With DFT-r2SCAN, we obtain for NbS (#8) an imaginary part of the dielectric constant due to interband transitions at 0.5 eV of 29, an imaginary part of the dielectric constant due to interband transitions at 0.75 eV of 22, an imaginary part of the dielectric constant due to interband transitions at 1 eV of 18, an imaginary part of the dielectric constant due to interband transitions at 1.25 eV of 19, an imaginary part of the dielectric constant due to interband transitions at 1.5 eV of 22 and an imaginary part of the dielectric constant due to interband transitions at 2 eV of 22.
Calculations on RhTaGe (#187) with DFT-r2SCAN yield an imaginary part of the dielectric constant due to interband transitions at 0.5 eV of 54, an imaginary part of the dielectric constant due to interband transitions at 0.75 eV of 31, an imaginary part of the dielectric constant due to interband transitions at 1 eV of 23, an imaginary part of the dielectric constant due to interband transitions at 1.25 eV of 25, an imaginary part of the dielectric constant due to interband transitions at 1.5 eV of 33 and an imaginary part of the dielectric constant due to interband transitions at 2 eV of 26.
With DFT-r2SCAN, we obtain for CuRh2Y3 (#123) an imaginary part of the dielectric constant due to interband transitions at 0.5 eV of 49, an imaginary part of the dielectric constant due to interband transitions at 0.75 eV of 35, an imaginary part of the dielectric constant due to interband transitions at 1 eV of 30, an imaginary part of the dielectric constant due to interband transitions at 1.25 eV of 22, an imaginary part of the dielectric constant due to interband transitions at 1.5 eV of 16 and an imaginary part of the dielectric constant due to interband transitions at 2 eV of 9.9.
Calculations on Al3Ga2Sc (#15) with DFT-r2SCAN yield an imaginary part of the dielectric constant due to interband transitions at 3 eV of 21 and an imaginary part of the dielectric constant due to interband transitions at 5 eV of 6.4.
With DFT-r2SCAN, we obtain for Hf2Zn2Sn (Cmmm) an imaginary part of the dielectric constant due to interband transitions at 0.5 eV of 24, an imaginary part of the dielectric constant due to interband transitions at 0.75 eV of 37, an imaginary part of the dielectric constant due to interband transitions at 1 eV of 40, an imaginary part of the dielectric constant due to interband transitions at 1.25 eV of 33, an imaginary part of the dielectric constant due to interband transitions at 1.5 eV of 29 and an imaginary part of the dielectric constant due to interband transitions at 2 eV of 23.
With DFT-r2SCAN, we obtain for Ca3Mg2In9 (Immm) an imaginary part of the dielectric constant due to interband transitions at 0.5 eV of 70, an imaginary part of the dielectric constant due to interband transitions at 0.75 eV of 36, an imaginary part of the dielectric constant due to interband transitions at 1 eV of 33, an imaginary part of the dielectric constant due to interband transitions at 1.25 eV of 30, an imaginary part of the dielectric constant due to interband transitions at 1.5 eV of 33 and an imaginary part of the dielectric constant due to interband transitions at 2 eV of 33.
Calculations on NiScP (#11) with DFT-r2SCAN yield an imaginary part of the dielectric constant due to interband transitions at 0.5 eV of 32, an imaginary part of the dielectric constant due to interband transitions at 0.75 eV of 16, an imaginary part of the dielectric constant due to interband transitions at 1 eV of 17, an imaginary part of the dielectric constant due to interband transitions at 1.25 eV of 18, an imaginary part of the dielectric constant due to interband transitions at 1.5 eV of 21 and an imaginary part of the dielectric constant due to interband transitions at 2 eV of 20.
With DFT-r2SCAN, we obtain for Mg3Ni2Cu (Cmmm) an imaginary part of the dielectric constant due to interband transitions at 0.5 eV of 69, an imaginary part of the dielectric constant due to interband transitions at 0.75 eV of 27, an imaginary part of the dielectric constant due to interband transitions at 1 eV of 19, an imaginary part of the dielectric constant due to interband transitions at 1.25 eV of 15, an imaginary part of the dielectric constant due to interband transitions at 1.5 eV of 14 and an imaginary part of the dielectric constant due to interband transitions at 2 eV of 15.
With DFT-r2SCAN, we obtain for Al5Ba5P (#187) an imaginary part of the dielectric constant due to interband transitions at 3 eV of 14 and an imaginary part of the dielectric constant due to interband transitions at 5 eV of 4.1.
Calculations on Pt2BaSi2 (#15) with DFT-r2SCAN yield an imaginary part of the dielectric constant due to interband transitions at 3 eV of 9.9 and an imaginary part of the dielectric constant due to interband transitions at 5 eV of 6.4.
With DFT-r2SCAN, we obtain for SnSc3N (#65) an imaginary part of the dielectric constant due to interband transitions at 0.5 eV of 30, an imaginary part of the dielectric constant due to interband transitions at 0.75 eV of 19, an imaginary part of the dielectric constant due to interband transitions at 1 eV of 22, an imaginary part of the dielectric constant due to interband transitions at 1.25 eV of 19, an imaginary part of the dielectric constant due to interband transitions at 1.5 eV of 17 and an imaginary part of the dielectric constant due to interband transitions at 2 eV of 14.
Calculations on Cs2SrNpO6 (Fm-3m) with DFT-r2SCAN yield an imaginary part of the dielectric constant due to interband transitions at 3 eV of 4.8 and an imaginary part of the dielectric constant due to interband transitions at 5 eV of 2.2.
Calculations on Au4Pd5Ti (#12) with DFT-r2SCAN yield an imaginary part of the dielectric constant due to interband transitions at 3 eV of 13 and an imaginary part of the dielectric constant due to interband transitions at 5 eV of 5.1.
With DFT-r2SCAN, we obtain for ScCo4Sn2Ge4 (I-42m) an imaginary part of the dielectric constant due to interband transitions at 3 eV of 18 and an imaginary part of the dielectric constant due to interband transitions at 5 eV of 15.
With DFT-r2SCAN, we obtain for InCu2Sr2 (#15) an imaginary part of the dielectric constant due to interband transitions at 0.5 eV of 82, an imaginary part of the dielectric constant due to interband transitions at 0.75 eV of 51, an imaginary part of the dielectric constant due to interband transitions at 1 eV of 38, an imaginary part of the dielectric constant due to interband transitions at 1.25 eV of 31, an imaginary part of the dielectric constant due to interband transitions at 1.5 eV of 21 and an imaginary part of the dielectric constant due to interband transitions at 2 eV of 12.
With DFT-r2SCAN, we obtain for Cu4Mg3Y2 (#12) an imaginary part of the dielectric constant due to interband transitions at 0.5 eV of 91, an imaginary part of the dielectric constant due to interband transitions at 0.75 eV of 53, an imaginary part of the dielectric constant due to interband transitions at 1 eV of 36, an imaginary part of the dielectric constant due to interband transitions at 1.25 eV of 27, an imaginary part of the dielectric constant due to interband transitions at 1.5 eV of 24 and an imaginary part of the dielectric constant due to interband transitions at 2 eV of 14.